Calculated properties

[HSE] AlN, defect pair of carbon incorporated on the nitrogen sublattice and beryllium incorporated on the aluminum sublattice: net spin moment (charge 0) = 0 μB, net spin moment (charge -1) = 1 μB, net spin moment (charge -2) = 0 μB